Computed values

Compound, Space group, Case, Theory, Remark, Valence band maximum below the vacuum level [eV], experiment
2H-SnS₂, -, "nanosheet, 3 ML", B3LYP, -, 7.4, "SnS2 (P-3m1): ionisation energy = 6.44 eV (single crystal, 300 K, slight surface contamination, possible band bending, XPS)"
YScInN₃, -, "thin film exposing the (010) face, ≈7-Å-thick layer, indices in the ordered crystal's lattice basis", DFT-HSE06, -, 4.5, -
AlGaPAs, Pmc21, "(010) surface, 6.8 Å film", HSE06@PBE, -, 5.6, -
(112̄0)-oriented rhombohedral In₄GaAs₂Sb₃ surface, R3m, 4.4 Å thick layer, DFT-PBEsol, -, 4.9, -
CsKF2, P4/mmm, "(110) surface, 8.6 Å film", HSE06@PBE, -, 6.9, -
cubic KBH4, F-43m, "(110) surface, 9.4 Å film", DFT (LDA), -, 6.6, -
(112̄0)-oriented trigonal BaTaSbO₆ surface, P312, 5.4 Å thick layer, DFT-PBE, -, 6.3, -
trigonal Pt₂S₂SeTe, P3m1, "nanosheet, thickness 1 layer", DFT-PBE, doubtful, 5.5, -
BiSbTeSe2, -, sheet, DFT-HSE06, doubtful, 5.7, -
(112̄0)-oriented trigonal ordered Cd₀.₅Zn₀.₅Se surface, P3m1, 4.1 Å thick layer, DFT (LDA), -, 6.1, -
(001)-oriented orthorhombic ordered Mg₀.₈Zn₀.₂O surface, Immm, 22.6 Å thick layer, DFT-PBE, -, 4.6, -
BiSbSeTe2, P2/m, "sheet, 2 layers", PBE+D3(BJ), -, 4.9, -